First-principles data

gas-phase reaction between AlH(CH3)2 and CH3 yielding AlH(CH2)(CH3) and CH4 by abstraction
functional: transition-state theory with Eckart tunneling on r²SCAN-D4//ωB97X-D3(BJ)
log10 of the rate constant in cm³ molecule⁻¹ s⁻¹ (100 °C, high-pressure limit): -16.6
log10 of the rate constant in cm³ molecule⁻¹ s⁻¹ (200 °C, high-pressure limit): -15.9
log10 of the rate constant in cm³ molecule⁻¹ s⁻¹ (300 °C, high-pressure limit): -15.4
log10 of the rate constant in cm³ molecule⁻¹ s⁻¹ (400 °C, high-pressure limit): -15.0

gas-phase ligand exchange Pt(CH3)2(cod) + BH3 → PtH(CH3)(cod) + BH2CH3, cod: 1,5-cyclooctadiene
functional: transition-state theory with Eckart tunneling on r²SCAN-D4//ωB97X-D3(BJ)
remark: not checked against measurements; overstated, as the saddle lies below the reactants
log10 of the rate constant in cm³ molecule⁻¹ s⁻¹ (100 °C, high-pressure limit): -11.7
log10 of the rate constant in cm³ molecule⁻¹ s⁻¹ (200 °C, high-pressure limit): -12.1
log10 of the rate constant in cm³ molecule⁻¹ s⁻¹ (300 °C, high-pressure limit): -12.4
log10 of the rate constant in cm³ molecule⁻¹ s⁻¹ (400 °C, high-pressure limit): -12.5

the gas-phase silylation SiHCl3 + SiHCl3 → Si2Cl6 + H2
functional: transition-state theory with Eckart tunneling on ωB97M-V//ωB97X-D3(BJ)
remark: not checked against measurements
log10 of the rate constant in cm³ molecule⁻¹ s⁻¹ (100 °C, high-pressure limit): -56.2
log10 of the rate constant in cm³ molecule⁻¹ s⁻¹ (200 °C, high-pressure limit): -47.6
log10 of the rate constant in cm³ molecule⁻¹ s⁻¹ (300 °C, high-pressure limit): -41.9
log10 of the rate constant in cm³ molecule⁻¹ s⁻¹ (400 °C, high-pressure limit): -37.9

the gas-phase abstraction Co(tmeda)Cl2 + CH3 → Co(CH3N(CH3)CH2CHN(CH3)CH3)Cl2 + CH4, tmeda: tetramethylethylenediamine
functional: transition-state theory with Eckart tunneling on PBE0-D3(BJ)//ωB97X-D3(BJ)
remark: not checked against measurements; spin-contaminated
log10 of the rate constant in cm³ molecule⁻¹ s⁻¹ (100 °C, high-pressure limit): -16.3
log10 of the rate constant in cm³ molecule⁻¹ s⁻¹ (200 °C, high-pressure limit): -15.7
log10 of the rate constant in cm³ molecule⁻¹ s⁻¹ (300 °C, high-pressure limit): -15.3
log10 of the rate constant in cm³ molecule⁻¹ s⁻¹ (400 °C, high-pressure limit): -15.0